Calculated properties

* Fe4MoTa (P-3m1): DFT-r2SCAN Ta local moment -0.36 Bohr magnetons, Mo local moment 0.24 Bohr magnetons
* GaIn2Pd4Ca (R-3m): DFT-r2SCAN occupation n_4s per Ga atom 1.1, normalized first moment of the occupied Ga 4s projected density of states about EF -7.29 eV, occupation n_4p per Ga atom 2.1, normalized first moment of the occupied Ga 4p projected density of states about EF -4.00 eV
* Li6NaRbSi2O8 (C2/m): DFT-r2SCAN density of states effective mass for electrons 0.54 m0, Nc at 300 K 9.9e+18 cm^-3, gap to the next-higher conduction band 1.07 eV, valence-band hole effective mass 7.8 m0, DOS effective mass m*_DOS (holes) 8.5 m0, valence band effective density of states Nv at 300 K 6.2e+20 cm^-3
* SrSbS2I (P2_1/m): r2SCAN+rVV10 occupation n_5s per Sb atom 1.8, occupied Sb 5s band centre relative to the VBM -7.99 eV, occupation n_5p per Sb atom 2.4, occupation n_3p per S atom 4.9, occupied S 3p band centre relative to the VBM -2.05 eV, occupation n_5p per I atom 5.7